| crystal | symmetry | system | theory | remark | result |
|---|---|---|---|---|---|
| bixbyite scandium oxide | - | Al–N complex (Al_Sc–N_O), ground-state structure at each charge state q | HSE06 | the supercell may bias an open shell's anisotropy; not checked against measurements | lowest (most negative or least positive) strain derivative of the formation energy among defect orientations, (001) biaxial tension, charge state +2, Fermi level at the valence band maximum -61 meV/%; max. slope of formation energy vs. (001) biaxial tensile strain across orientational variants of the defect, q = +2, EF = VBM 122 meV/%; strain sensitivity of the defect formation energy under [110] uniaxial tensile stress, signed minimum over orientations (q = +2, Fermi level at VBM) -70 meV/%; max. dE_f/dε over orientations (uniaxial stress ∥ [110], tensile ε > 0, q = +2, EF = E_VBM) 84 meV/% |
| cubic yttrium oxide | Ia-3, No. 206 | Co incorporated on the Y sublattice (Co_Y), ground-state structure at each charge state q | HSE06 | the supercell may bias an open shell's anisotropy; not checked against measurements | dE_f/dε_∥ ((001) biaxial strain, tension positive, charge state -1, EF = E_VBM) 52 meV/%; strain sensitivity of the defect formation energy under [110] uniaxial tensile stress, signed minimum over orientations (q = -1, Fermi level at VBM) 5 meV/%; max. dE_f/dε over orientations (uniaxial stress ∥ [110], tensile ε > 0, q = -1, EF = E_VBM) 36 meV/% |
| β-Si3N4 | P63/m | C on Si's site next to Ti on Si's site, in its lowest form at each charge | DD-r²SCAN | the supercell may bias an open shell's anisotropy; not checked against measurements | dE_f/dε_∥ ((001) biaxial strain, tension positive, charge state -1, EF = E_VBM) -179 meV/%; strain sensitivity of the defect formation energy under [100] uniaxial tensile stress, signed minimum over orientations (q = -1, Fermi level at VBM) -190 meV/%; max. dE_f/dε over orientations (uniaxial stress ∥ [100], tensile ε > 0, q = -1, EF = E_VBM) 49 meV/% |
| rutile tin dioxide | P4_2/mnm, No. 136 | Cr incorporated on the Sn sublattice (Cr_Sn), ground-state structure at each charge state q | r2SCAN | the supercell may bias an open shell's anisotropy; not checked against measurements | dE_f/dε_∥ ((001) biaxial strain, tension positive, charge state -1, EF = E_VBM) 42 meV/%; formation energy change per unit tensile strain under [100] uniaxial stress, q = -1, EF at the valence band maximum 8 meV/% |
| α-quartz silica | P3_221, No. 154 | Al–F complex (Al_Si–F_i), ground-state structure at each charge state q | DD-r²SCAN | the supercell may bias an open shell's anisotropy; not checked against measurements | dE_f/dε_∥ ((001) biaxial strain, tension positive, charge state -1, EF = E_VBM) -149 meV/%; strain sensitivity of the defect formation energy under [100] uniaxial tensile stress, signed minimum over orientations (q = -1, Fermi level at VBM) -76 meV/%; max. dE_f/dε over orientations (uniaxial stress ∥ [100], tensile ε > 0, q = -1, EF = E_VBM) -49 meV/% |
| corundum (alumina) | - | C–F complex (C_O–F_O), ground-state structure at each charge state q | DD-r²SCAN | the pair may not be bound; the supercell may bias an open shell's anisotropy; not checked against measurements | dE_f/dε_∥ ((001) biaxial strain, tension positive, charge state +2, EF = E_VBM) -81 meV/%; strain sensitivity of the defect formation energy under [100] uniaxial tensile stress, signed minimum over orientations (q = +2, Fermi level at VBM) -42 meV/%; max. dE_f/dε over orientations (uniaxial stress ∥ [100], tensile ε > 0, q = +2, EF = E_VBM) -5 meV/% |
| bixbyite indium oxide | - | Mo–F complex (Mo_In–F_i), ground-state structure at each charge state q | DD-r²SCAN | the supercell may bias an open shell's anisotropy; not checked against measurements | minimum dE_f/dε over defect orientations for biaxial tensile strain in the (001) plane, charge state 0 -20 meV/%; largest (most positive or least negative) strain derivative of the formation energy among defect orientations, (001) biaxial tension, q = 0 -7 meV/%; minimum ∂E_form/∂ε over orientations, uniaxial tension along [110] with lateral relaxation, charge state 0 -24 meV/%; strain derivative of the defect formation energy for uniaxial stress along [110] (tensile strain positive), charge state 0, maximum over defect orientations 13 meV/% |
| monoclinic HfO2 | P21/c | C on O's site next to Ta on Hf's site, in its lowest form at each charge | DD-r²SCAN | the supercell may bias an open shell's anisotropy; not checked against measurements | dE_f/dε_∥ ((001) biaxial strain, tension positive, charge state +2, EF = E_VBM) 9 meV/%; formation energy change per unit tensile strain under [100] uniaxial stress, q = +2, EF at the valence band maximum 50 meV/% |
| magnesium oxide | - | N–Na complex (N_O–Na_Mg), ground-state structure at each charge state q | r2SCAN | the supercell may bias an open shell's anisotropy; not checked against measurements | lowest (most negative or least positive) strain derivative of the formation energy among defect orientations, (001) biaxial tension, charge state -1, Fermi level at the valence band maximum -126 meV/%; max. slope of formation energy vs. (001) biaxial tensile strain across orientational variants of the defect, q = -1, EF = VBM -116 meV/%; strain sensitivity of the defect formation energy under [110] uniaxial tensile stress, signed minimum over orientations (q = -1, Fermi level at VBM) -60 meV/%; max. dE_f/dε over orientations (uniaxial stress ∥ [110], tensile ε > 0, q = -1, EF = E_VBM) -55 meV/% |